First-principles data

(11-20)-oriented Sn2Ge3Se2Te3 surface (R3m, No. 160), 6.3-Å-thick slab
functional: PBEsol
ionisation energy: 4.68 eV

Ca4PBr5 (C2/m, No. 12)
functional: PBEsol
ΔHf: -2.00 eV per atom

Hf3Ti2In3 (P63/mcm), (11-20) surface, 8.2 Å film
functional: r2SCAN+SOC
remark: doubtful: it includes the strain energy of another functional's geometry
surface energy σ: 1.83 J m⁻²

(1 1 0)-oriented NbNiAl2 surface (P4/mmm, No. 123), 8.0-Å-thick slab
functional: PBEsol
E_vac − EF: 4.43 eV

(1 0 0)-oriented TaVSi surface (P4/nmm, No. 129), 5.3-Å-thick slab
functional: r²SCAN
density of electronic states g(E) within roughly 0.2 eV on either side of the Fermi level: 0.730 states/eV per atom

(0 0 1)-oriented Ba2HfO4 surface (I4/mmm, No. 139), 6.7-Å-thick slab
functional: PBE0@PBE
calculated bandgap energy: 4.61 eV

(1 0 0)-oriented FeCoHfSi2 surface (I-4m2, No. 119), 5.6-Å-thick slab
functional: PBEsol
density of electronic states g(E) within roughly 0.2 eV on either side of the Fermi level: 0.807 states/eV per atom

Sr5AgO6 (C2/m, No. 12), neutral native Sr interstitial (Sr_i), periodic cell with 36 atoms
functional: r²SCAN
greatest distance moved by any host atom: 3.298 Å